Simulation summary

PBEsol on r2SCAN+rVV10 geometries gives the TiN/o-Hf0.5Zr0.5O2/TiN stack in short circuit ((001)-oriented Pca2_1 film, Ti-terminated (111) electrodes) (8 cation planes thick, ordered alloy, rock-salt TiN strained to fit the film, abrupt single-domain model, polarization counted from cubic fluorite, with 1/6 O removed for each outermost cation at its top interface, polarized away from the top interface) (remark: the same calculation in HSE06 missed its lab check; the film became distorted at an interface) an electron barrier height for polarization directed away from the interface of 0.67 eV, an n-type Schottky barrier with polarisation pointing towards the interface of 0.43 eV, a hole injection barrier at the electrode from which the polarization points away of 3.34 eV and a p-type Schottky barrier with polarisation pointing towards the interface of 3.57 eV.
HSE06 on r2SCAN geometries gives a Ga atom (bonded to 4 O; to 5 O without the defect; 2.48 Å from the defect) at an O vacancy (charge +2; the missing O was bonded to 4 Ga; nearest metals Ga at 2.2 Å, Ga at 2.2 Å, Ga at 2.5 Å, Ga at 2.7 Å and Ga at 3.5 Å) in amorphous In-Ga mixed oxide with a molar In-to-Ga ratio of 1:5 (remark: such values missed their lab check; a learned potential made the glass) a quadrupole interaction constant C_Q of the ⁷¹Ga nucleus of 32.1 MHz.
HSE06 + one-dimensional multiphonon theory gives a Sb-for-Si substitution in β-Si3N4 (total magnetic moment 1 μB for q = 0 and 0 μB for q = -1, metastable configuration at q = -1) (remark: one charge is never the lowest (negative U); other routes probably dominate; such values missed their lab check badly, and real capture can be far faster) a hole capture cross-section σp at room temperature via direct multiphonon emission, defect charge q = -1 before capture of 2.6e-24 cm², a hole capture cross-section σp at 450 K via direct multiphonon emission, defect charge q = -1 before capture of 1.5e-23 cm², a hole capture coefficient Cp at room temperature by direct multiphonon capture, initial charge state -1 of 3e-17 cm³/s and an activation energy of the hole capture cross section near 300 K for charge state -1 of 0.08 eV.
r2SCAN+rVV10//rev-vdW-DF2 predicts that the reaction MoCp2* + H* → Mo(Cp)* + CpH* on Mo/Si-terminated tetragonal MoSi2(110) (remark: this method puts whole depositions too far uphill) has a surface reaction energy ΔE, each adsorbate in its own cell of -0.43 eV.
r²SCAN predicts that wurtzite-type ZnO with lithium substituted on 8.33% and gallium on 8.33% of the cation sites (stress-free, Zn40Li4Ga4O48 SQS supercell, one configuration, monodomain) (remark: not checked against measurements) has a piezoelectric tensor component e33 of 1.23 C/m², a piezoelectric tensor component e31 of -0.64 C/m², a piezoelectric tensor component e15 of -0.47 C/m² and a clamped-film piezoelectric coefficient e31,f of -1.27 C/m².
scalar-relativistic MP2 predicts that an isolated system of one neutral selenium atom and one neutral iodine atom (lowest state found, E(AB) − E(A) − E(B)) (remark: not checked against measurements) has an interatomic potential at 0.8 Å of 543.2 eV, an interatomic potential at 0.9 Å of 335.6 eV, an interatomic potential at 1 Å of 214.8 eV, an interatomic potential at 1.1 Å of 141.8 eV, an interatomic potential at 1.2 Å of 95.23 eV and an interatomic potential at 1.3 Å of 64.06 eV.
LAK on r2SCAN geometries predicts that an O atom (bonded to 4 In; 2.95 Å from the defect) at an O vacancy holding one H (charge +1; as H on metal; the missing O was bonded to 4 In and 1 Zn; nearest metals Zn at 1.9 Å, In at 2.4 Å, In at 2.6 Å, In at 2.8 Å and In at 2.8 Å) in amorphous In-Zn mixed oxide with a molar In-to-Zn ratio of 5:1 (remark: such values missed their lab check; a learned potential made the glass) has a NQCC C_Q for ¹⁷O of -1.63 MHz.
r2SCAN+rVV10 gives one Y atom on substrate-free monolayer 1H-MoS2 with a Mo-centred vacancy including three of its first-shell S atoms (cut from the top face) (saddle-point geometry for through-sheet diffusion) a deformation energy, E_def, of the 2D sheet of 2.29 eV.
r2SCAN-D4/SMD//B3LYP-D4 with no outer waters predicts that the aqueous equilibrium [Ru(H2O)6]³⁺ + NO3⁻ ⇌ [Ru(NO3)(H2O)5]²⁺ + H2O (ligand, in any protonation state: nitrate) (remark: the same calculation in ωB97M-V/SMD missed its lab check; the method's mean absolute error on like measurements is 8.8 log units) has a log10 of the association constant at 25 °C of 8.7.
r2SCAN+rVV10 predicts that a 5-atom Rh cluster on bare WC(0001), ending in W (lowest flat-lying form) has a min. d(Rh–Rh), intracluster of 2.87 Å, a distance to the nearest surface W atom of 2.44 Å, a Q_Bader of the cluster of -3.15 e, a Hirshfeld-partitioned net spin moment on the supported cluster of 0.0 Bohr magnetons and an adhesion energy of the cluster to the support, without cluster relaxation energy (positive = attractive) of 25.23 eV.
ωB97X-D3(BJ) predicts that gaseous RhH2Cl(CO)3 has a total dipole moment of 4.45 D.
scalar-relativistic r2SCAN predicts that an isolated system of one neutral bromine atom and one neutral tellurium atom (lowest-lying state found, classical elastic scattering, repulsive part of the interaction, Br initially at rest, vs. Te lab kinetic energy) (remark: not checked against measurements) has a nuclear contribution to the stopping cross section at 260 eV of 643 eV Å², a nuclear contribution to the stopping cross section at 779 eV of 1200 eV Å², a nuclear contribution to the stopping cross section at 2597 eV of 2200 eV Å² and a nuclear contribution to the stopping cross section at 7791 eV of 3440 eV Å².
r2SCAN-D4/SMD//B3LYP-D4 gives the aqueous-phase Si-Si bond-breaking reaction of HF2⁻ with SiH2-SiH2 in cyclic SiH2(SiH2)4 (a model compound for amorphous Si) (3 additional explicit water molecules, 1 M etchant, associative mechanism) (remark: this method missed its lab check; no saddle was found, so a constrained structure stands in for it; in ωB97M-V/SMD it lies below a neighboring minimum, so is no barrier from that side) a ΔG‡ of TS2 (Si–Si scission, 25 °C) measured from the separated reactants of 81.5 kJ mol⁻¹.
binary-encounter-Bethe (BEB) theory on Hartree-Fock orbitals with an ωB97M-V threshold gives gaseous VCl3(SH) (name: trichloro(sulfanyl)vanadium) (remark: not checked against measurements; its ionization threshold is unsure; Hartree-Fock's electronic state may differ from DFT's) a peak electron-impact total ionization cross section (TICS) of 15.2 Å² and an incident electron energy at maximum ionization cross section of 73 eV.
r²SCAN predicts that an In atom (neighbours O at 2.07, 2.10, 2.11, 2.16 and 2.17 Å; nearest metal Zn at 3.01 Å; 4.92 Å from the defect) at an O vacancy (charge +1; the missing O was bonded to 2 In and 1 Ga; nearest metals Ga at 1.7 Å, In at 1.9 Å, In at 2.4 Å, Zn at 3.2 Å and Zn at 3.3 Å) in amorphous InGaZnO4 generated with a cooling rate of 3 K/ps (remark: not checked against measurements; a learned potential made the glass; this method's Ga and In couplings were 30 to 70% too small in two measured radicals; the isotropic part lacks core polarization; this form is never the stable one in HSE06) has a ¹¹⁵In Fermi contact hyperfine coupling of 41.5 MHz, a principal ¹¹⁵In hyperfine coupling constant of least magnitude of 36.7 MHz, a principal ¹¹⁵In hyperfine coupling constant of intermediate magnitude of 37.8 MHz and a largest-magnitude principal value of the ¹¹⁵In hyperfine tensor of 50.0 MHz.
ωB97X-D3(BJ) predicts that gaseous SiCl(NMe2)3⁺ (doublet, cation of: chlorotris(dimethylamino)silane) has an algebraically smallest sum of Hirshfeld atomic spin populations over one NMe2 ligand of 0.00 and a highest Hirshfeld spin population of any NMe2 group of 0.51.
binary-encounter-Bethe (BEB) theory on Hartree-Fock orbitals with an ωB97M-V threshold predicts that gaseous WO3 (name: tungsten trioxide) (remark: not checked against measurements; Hartree-Fock's electronic state may differ from DFT's) has a total ionisation cross section σ_ion for 12 eV electrons of 0.108 Å², a total ionisation cross section σ_ion for 15 eV electrons of 0.772 Å², a total ionisation cross section σ_ion for 20 eV electrons of 2.42 Å², a total ionisation cross section σ_ion for 30 eV electrons of 5.00 Å², a total ionisation cross section σ_ion for 50 eV electrons of 7.37 Å² and a total ionisation cross section σ_ion for 70 eV electrons of 8.19 Å².
LAK ΔSCF on r2SCAN geometries predicts that an In atom (with a share of the trapped electrons; neighbours O at 2.14, 2.16, 2.20 and 2.42 Å; nearest metal In at 2.80 Å; 2.84 Å from the defect) at interstitial H (charge -1; as a hydroxyl; nearest metals In at 2.5 Å, In at 2.8 Å, In at 2.8 Å, In at 3.1 Å and In at 3.4 Å) in amorphous In-Zn oxide (In:Zn = 2:1) (remark: not checked against measurements; a learned potential made the glass; metals trap two of the electrons, and in HSE06 such forms are almost never as stable as charge +1; includes a lasting rearrangement of the glass; without the cell's charged background, about 0.2 eV higher per unit of positive charge) has an EB(In 3d) − ⟨EB(In 3d, defect-free film)⟩ of -0.46 eV.
HSE06 on r2SCAN geometries gives an O atom (bonded to 1 In, 1 Ga and 1 Zn; to 1 In, 1 Ga and 2 Zn without the defect; 2.89 Å from the defect) at an O vacancy (charge +2; the missing O was bonded to 2 In and 2 Zn; nearest metals Zn at 2.3 Å, In at 2.6 Å, Zn at 2.8 Å, In at 2.8 Å and Ga at 3.1 Å) in non-crystalline In–Ga–Zn oxide with [In]:[Ga]:[Zn] = 5:1:3 (remark: such values missed their lab check; a learned potential made the glass; includes a lasting rearrangement of the glass) a NQCC C_Q for ¹⁷O of 4.82 MHz.
HSE06 ΔSCF on r2SCAN+rVV10 geometries gives a Cl atom (bonded to Hf; accepting an H bond from O; one of 4 alike) of intact adsorbed HfCl4 on TMS-functionalized α-cristobalite SiO2(101) with 2.4 O-TMS and 2.4 OH per nm² (surface coverage 0.61 nm⁻²) (remark: its lab check passed, but had no case like this; one of several forms of this termination) a Cl 2p3/2 binding energy (referenced to the vacuum level of the adsorbate-free surface, calibrated to one measured line) of 204.11 eV.
r2SCAN+rVV10 gives the reaction H2O(g) → O(surface) + H2(g) on O adsorbed on clean Cu(110), coverage 1.4 nm⁻² (cell area 0.72 nm²) (remark: this method missed its lab check) a mean reaction energy between zero coverage and this coverage of 0.64 eV.
HISS gives an As vacancy in zinc-blende GaAs in No. 216 (total magnetic moment 0 μB for q = +1 and 1 μB for q = 0) (remark: one charge is never the lowest (negative U); from an extrapolated curve; such barriers missed their lab check, and real ones can be far lower) a classical electron capture barrier at charge +1 from the configuration coordinate diagram of 0.01 eV and a classical hole-capture energy barrier from the crossing of the configuration-coordinate curves, initial charge 0 of 0.85 eV.
r2SCAN + SOC predicts that LuPdIn in P-62m (remark: not checked against measurements) has a ħ²ω_p² (Drude, E ∥ a) of 10.4 eV² and a square of the intraband plasma energy along the c axis of 28.6 eV².
LAK + Boltzmann transport with a constant mean free path predicts that TlCu2Te2 in No. 139 (r2SCAN-relaxed structure) (remark: the same calculation in r2SCAN missed its lab check; the mean Hall coefficient's sign depends on the scattering that is assumed; so anisotropic that a polycrystal's value can lie far from the mean) has a low-field Hall coefficient R0 for H ∥ a at T = 295 K of -1.37 ×10⁻¹⁰ m³/C, a low-field ordinary Hall coeff. (295 K, B ∥ c, n-type negative) of 5.45 ×10⁻¹⁰ m³/C and an ordinary Hall coefficient R0 in the weak-field limit at 295 K, averaged over directions (negative for electron-like carriers) of 0.905 ×10⁻¹⁰ m³/C.